According to DD-RSH-CAM, Pt on the Ta site in B-Ta<sub>2</sub>O<sub>5</sub> [C2/c, no. 15] has a minimum Pt–O interatomic distance in charge state -3 of 1.97 Å and a Δr(Pt) from the lattice site, q = -3 of 0.25 Å. According to r2SCAN+rVV10//rev-vdW-DF2, solid In(Me)3 (molecular crystal in the P42/n structure, primitive cell of 8 formula units) (remark: the same calculation in rev-vdW-DF2 missed its lab check on differences between like compounds; the crystal has an imaginary mode) has a vibrationless sublimation energy Δ<sub>sub</sub>E at 0 K of 80.1 kJ mol⁻¹ and a heat of sublimation at 298 K of 72.1 kJ mol⁻¹. According to r²SCAN, interstitial N adjacent to interstitial C in 4H-SiC (4H polytype, charge -1, C1 symmetry, local vibrational mode: the highest of 7, shared by the defect's N and C) has a tilt of the defect N atom's oscillation direction away from the c-axis of 75 degrees. According to optB88-vdW//rev-vdW-DF2, the reaction Ta(N(CH3)2)2(NH3)* → Ta(N(CH3)2)(NH3)* + N(CH3)2* on N-terminated ε-TaN(10-11) (remark: the same calculation in rev-vdW-DF2 missed its lab check; close to its periodic image, so may depend on the cell's size) has a transition-state energy relative to the adsorbed reactant of 0.80 eV. According to DD-RSH-CAM, Y on the B site in c-BN has a highest stable charge state of 1 e and a lowest charge state that is stable of 0.00 e. According to PBEsol, CrB-type TaB (r2SCAN-optimized geometry with lattice parameters c < a < b) has a ballistic conductance per unit area across the (001) plane of 0.570 ×10¹⁵ S/m², a ballistic conductance per unit area across the (100) plane of 0.455 ×10¹⁵ S/m², a ballistic conductance per unit area across the (010) plane of 0.563 ×10¹⁵ S/m², a ballistic conductance per unit area across the (110) plane of 0.472 ×10¹⁵ S/m², a ballistic conductance per unit area across the (101) plane of 0.497 ×10¹⁵ S/m² and a ballistic conductance per unit area across the (011) plane of 0.571 ×10¹⁵ S/m². At the PBE0-D3(BJ) on r2SCAN+rVV10 geometries level, the reaction Al-O + HF → Al-F + H-O of one molecule with one Al-O bond in amorphous Zr2Al2O7 (at one 1.74 Å bond picked for a low transition state, with the attacked Al bonded to 4 O, and the leaving O to 2 Al and 1 Zr at angles of 115° and 129° to the bond) (remark: the same calculation in r2SCAN+rVV10 missed its lab check on reaction energies; a learned potential made the glass; other bonds change too; the search is unsure in glasses with a metal; the molecule splits at another bond first; the attacked bond doesn't fully break) shows a ΔE<sub>rxn</sub> (vs. free molecule + empty glass, negative = favourable) of -0.81 eV. According to HSE06, (N<sub>2</sub>)_i in a-GaZnO (Ga:Zn = 1:5) (Fermi level at the CBM, referenced to gas-phase N<sub>2</sub>) (remark: a learned potential made the glass; not checked against measurements; without dispersion) has a site-to-site spread (1σ) in formation energy next to voids for charge state 0 of 0.43 eV. At the r2SCAN+rVV10 level, tetragonal (P42/nmc) HfO2 with Sc on 6.25% of the cation sites, compensating vacancies on 1.56% of the O sites and uncompensated vacancies on 1.56% of the O sites (stress-free, one quasi-random Hf30Sc2O62 cell) (remark: not checked against measurements; the tetragonal cell is distorted, and is tetragonal only on average) shows a minimum pseudocubic lattice parameter of 5.048 Å, an intermediate-length cell edge in the pseudocubic setting of 5.078 Å and a length of the longest pseudocubic cell edge of 5.149 Å. According to one-shot HSE06 on r2SCAN+rVV10 orbitals and geometries, a freestanding (110)-oriented tetragonal HfO<sub>2</sub> (P42/nmc) thin film with a thickness of 4 cation layers (Miller indices referred to a 3.6 × 3.6 × 5.2 Å cell, clean surface, symmetry-constrained) (remark: not checked against measurements; keeps its phase only while its symmetry is held; the k-mesh can miss a band edge) has a mean ionization potential (IP) of the top and bottom surfaces of 8.20 eV, an average electron affinity (EA) of the top and bottom surfaces of 3.28 eV and a computed band gap (counting any surface states) of 4.92 eV. At the r2SCAN + T-matrix and Boltzmann transport level, Pt on the Ga site in β-Ga<sub>2</sub>O<sub>3</sub> (q = +1 defects on Ga(oct) sites at 1E20/cm³, excl. free-carrier scattering, directional avg.) (remark: this method missed its lab check on dopants that give free carriers; the defect's scattering is probably a little low) shows a lattice thermal conductivity at 300 K with a boundary scattering length of 20 nm of 5.70 W/(m·K), a lattice thermal conductivity at 300 K with a boundary scattering length of 100 nm of 9.12 W/(m·K) and a lattice thermal conductivity at 300 K with a boundary scattering length of 1000 nm of 13.6 W/(m·K). According to binary-encounter-Bethe (BEB) theory on Hartree-Fock orbitals with an ωB97M-V threshold, gaseous RuCpEt(CO) (name: carbonyl(cyclopentadienyl)(ethyl)ruthenium) (remark: not checked against measurements; Hartree-Fock's electronic state may differ from DFT's) has a peak total electron-impact ionisation cross-section of 24.0 Å² and an electron impact energy at maximum σ<sub>ion</sub> of 78 eV. According to r2SCAN-D4//PBE0-D3(BJ), the gas-phase reaction Pt(MeCp)(CH3)3 → Pt(MeCp)(CH3)2 + CH3 (remark: not checked against measurements) has an enthalpy of reaction at 298 K of 201.3 kJ mol⁻¹. According to r2SCAN on HSE06 geometries, interstitial Cu adjacent to N on the O site in alpha-quartz SiO<sub>2</sub> [P3<sub>2</sub>21, no. 154] (charge +1, spin 1/2, about C1 symmetry, nucleus: O with 2 Si at 1.63 to 1.64 Å, 2.64 Å from the atom with the most spin) has a ¹⁷O C<sub>Q</sub> of -4.82 MHz and a Voronoi spin population of the atom of 0.013 electrons. According to LDA, t-phase ZrO<sub>2</sub> (space group P42/nmc) with 6.25 cation% Ti (-2% biaxial strain relative to the polar phase's (111) plane, lowest-energy orientation for this phase, one Zr<sub>30</sub>Ti<sub>2</sub>O<sub>64</sub> SQS cell) (remark: the same calculation in r2SCAN+rVV10 missed its lab check; linear only in small fields) has a mean static dielectric constant at fixed strain of 41.0, a static permittivity normal to the film at fixed strain, with its fourfold axis at about 55° to the film's normal of 50.1, a minimum principal value of the static relative permittivity tensor at fixed strain of 20.9, an intermediate principal static dielectric constant at constant strain of 39.9 and a greatest principal value of the static relative permittivity tensor at zero strain change of 62.2. At the r2SCAN+rVV10//rev-vdW-DF2 level, the reaction NH3* → NH2* + H* on Ru(0001) (remark: not checked against measurements) shows a surface reaction energy ΔE, each adsorbate in its own cell of -0.24 eV. At the a mean-field microkinetic model on RPBE//rev-vdW-DF2 (worse than guessing on published processes) level, thermal ALD of RuSi on Ru/Si-terminated CsCl-type RuSi(110) from Ru(dmbd)(CO)3, then SiH4, then H2 (doses: 10 Pa for 2 s then 100 Pa for 10 s then 100 Pa for 10 s, with 5 s purges, dmbd: 2,3-dimethylbutadiene) (remark: this model missed its lab check; growth from the precursor alone may be false; the model has no sink for the precursor's carbon, so any that stays limits growth; no growth of RuSi; that may be false, as this functional puts deposition too far uphill) shows a net Ru gain per ALD cycle at a substrate temperature of 100 °C of 0.00 atoms/nm², a net Si gain per ALD cycle at a substrate temperature of 100 °C of 0.00 atoms/nm², a net Ru gain per ALD cycle at a substrate temperature of 200 °C of 0.00 atoms/nm², a net Si gain per ALD cycle at a substrate temperature of 200 °C of 0.00 atoms/nm², a net Ru gain per ALD cycle at a substrate temperature of 300 °C of 0.00 atoms/nm² and a net Si gain per ALD cycle at a substrate temperature of 300 °C of 0.00 atoms/nm². According to LC-ωPBE-D3(BJ)/SMD//B3LYP-D4, the aqueous cleavage of the Ga-N bond of Ga(OH)2(H2O)-NHGa(OH)2(H2O) (a cluster model of GaN) by oxalic acid (3 further explicit waters, etchant at 1 mol/L, a path on which the metal first binds the new group) (remark: this method missed its lab check; no saddle was found, so a constrained structure stands in for it; includes the metal's uptake of water; the metal may hold too few waters; forms with a further bridge, which can be much lower, were left out) has a G<sub>rel</sub> of the 3rd TS (Ga-N bond-breaking step, T = 25 °C, zero at isolated reactants) of 5.9 kJ mol⁻¹. According to optB88-vdW//rev-vdW-DF2, the reaction AlF* → Al* + F* on Ir(111) (remark: the same calculation in rev-vdW-DF2 missed its lab check) has a transition-state energy relative to the adsorbed reactant of 2.53 eV and a transition-state energy relative to the gas-phase reactant of -0.81 eV. At the a collision-limit estimate on ωB97M(2)//PBE0-D3(BJ) level, the gas-phase reaction HfI(NMe2)3 → Hf(NMe2)3 + I (remark: not checked against measurements) shows an upper-limit estimate of log10(k<sub>∞</sub> / s⁻¹) at T = 200 °C of -28.5, an upper-limit estimate of log10(k<sub>∞</sub> / s⁻¹) at T = 300 °C of -20.6 and an upper-limit estimate of log10(k<sub>∞</sub> / s⁻¹) at T = 400 °C of -15.0. At the HSE06//r2SCAN+rVV10 level, initially clean AlN(10-10) with 4.3 nm⁻² of N replaced, each by 3 Cl (0.93 nm² supercell) (remark: a rebuilt layer, which a real surface needn't reach) shows a ΔE<sub>vac</sub> vs. the unmodified surface (referenced to the potential deep in the slab) of 2.13 eV. At the CCSD(T)//PBE0-D3(BJ) level, the gas-phase reaction cyclo[C(C(CH3)2)CHCHC(CH2)CHCH] → cyclo[C(C(CH2)(CH3))CHCHC(CH2)CHCH] + H shows an enthalpy of reaction at 298 K of 289.1 kJ mol⁻¹. At the RPBE//r2SCAN+rVV10 level, the etch step (*N)2SiF2 + HF(g) → (*N)SiF3 + *NH (HF breaking the Si-N back bond; once the site has reacted with 1 HF) on amorphous Si3N4 with 4.3 NH2 and 4.3 NH per nm² (at the Si that starts bonded to F at 1.59, F at 1.61, N at 1.73 and N at 1.75 Å, whose 1.73 Å bond breaks, 1.16 nm² cell) (remark: not checked against measurements; its edge-sharing tetrahedra may be unusually reactive; one patch of a glass that a learned potential made; one site of one small amorphous model; the surface is metastable, as it has a lower form) shows a ΔE<sub>rxn</sub> from isolated reactants to product of 0.45 eV. According to r2SCAN + spin-orbit coupling + Boltzmann transport with a constant mean free path, W<sub>3</sub>CoB<sub>3</sub> [Cmcm, no. 63] (r2SCAN-relaxed structure, a < b < c) (remark: not checked against measurements) has an orbital contribution to the transverse MR ratio (3-axis avg., B·λ = 100 T·nm) of 3.2 %, an orbital contribution to the transverse MR ratio (3-axis avg., B·λ = 1000 T·nm) of 76 %, a longitudinal orbital MR ratio [ρ(B) − ρ(0)]/ρ(0) at Bℓ = 100 T nm, three-axis mean of 1.2 % and a longitudinal orbital MR ratio [ρ(B) − ρ(0)]/ρ(0) at Bℓ = 1000 T nm, three-axis mean of 21 %.